| crystal | space group | functional | remark | formation energy from the elements [eV atom⁻¹] |
|---|---|---|---|---|
| TiV₂Mn | #71 | SevenNet-0 (machine-learned potential) | doubtful: it relaxed to a cell whose proportions differ from the given one's by over 8% | -0.1 |
| Ca₃Ag₂Ge₄ | #12 | HSE | doubtful: it includes the strain energy of another functional's geometry | -0.4 |
| Cu₄MnHgGe₂Te₈ | #38 | SevenNet-0 (machine-learned potential) | - | -0.1 |
| Ca₂PtAu | #11 | optB88-vdW | doubtful: it includes the strain energy of another functional's geometry | -1.0 |
| Sr6NiPt | P312 | r²SCAN | - | -0.3 |
| ordered Cd₀.₂₅Zn₀.₅Hg₀.₂₅Se₀.₇₅Te₀.₂₅ | #8 | HSE | - | -0.6 |
| CeNiSi₄ | #63 | OFR2 | doubtful: it includes the strain energy of another functional's geometry | -0.4 |
| W₂S₃ | #11 | SevenNet-l3i5 (machine-learned potential) | - | -0.5 |